SiO2 on Si(001) (model 2), Si dangling bond (backed by three Si, a centre of the Pb family) with added F near the interface, 1.1 Å into the Si from interface 1 / HSE06 (remark: one site in one model; shallow levels aren't counted; a lower structure may be missing) / charge state of lowest formation energy over the whole Si band gap: 0.00 e
O interstitial close to the Si(001)/HfSiO₄ interface, 0.5 Å into the Si from interface 2, the lower (001) face of Si against HfSiO4, bonded to 2 Si at charge 0 / r2SCAN (remark: one site in one model; shallow levels aren't counted) / charge state of lowest formation energy over the whole Si band gap: 0.00 e